Calculated properties

tetragonal La2MoO6 in I-42m was studied in DFT-PBEsol, where its median optical transition energy equals 7.608 eV.

Within DFT (r2SCAN), NaZrPO5 in C2/c (+3.6% biaxial strain in the (001) plane, other dimensions held) is found to have a median optical transition energy of 10.00 eV, an E_strained − E_unstrained of 20.27 meV atom⁻¹ and an average in-plane stress (tensile positive) of 7.012 GPa.

Within r2SCANh, orthorhombic CaCrO4 in Imma is found to have a median optical transition energy of 7.091 eV.

Within MS1, tetragonal MgPb3S2SeTe in I4mm (uniaxially strained by -0.8% along [110]) is found to have a median optical transition energy of 3.007 eV.

tetragonal Ga4AlP5 in I-4m2 (6 GPa) was studied in mBJ, where its median optical transition energy equals 5.511 eV.

tetragonal CuGa4AlTe8 in P-42m (uniaxially strained by -3% along [001]) was studied in Hartree-Fock, where its median optical transition energy equals 10.17 eV.

LaCu2BiO2Te2 in Cmm2 was studied in DFT-PBEsol, where its median optical transition energy equals 3.173 eV.

Within DFT (r2SCAN), trigonal MgAl2SnO6 in P-3m1 (6 GPa) is found to have a median optical transition energy of 11.22 eV.